DFT results

Sr2PtAl7 [P-4m2] by r²SCAN -> Vzz(Pt) -10.4 ×10²¹ V/m², asymmetry parameter η of the Pt EFG tensor 0.00
Mg-Rh-Pt-Sn compound Mg4RhPtSn2 [#187] by r²SCAN -> Vzz(Pt) 3.14 ×10²¹ V/m², asymmetry parameter η of the Pt EFG tensor 0.00
AuLa2P2O [#12] by r²SCAN -> Vzz(Au) 55.7 ×10²¹ V/m², asymmetry parameter η of the Au EFG tensor 0.38, Au NQCC (absolute value) 737 MHz, highest Au NQR frequency 377 MHz
C10H15AuClOP [#2] by r²SCAN+rVV10 -> Vzz(Au) -53.8 ×10²¹ V/m², asymmetry parameter η of the Au EFG tensor 0.15, Au NQCC (absolute value) 711 MHz, highest Au NQR frequency 357 MHz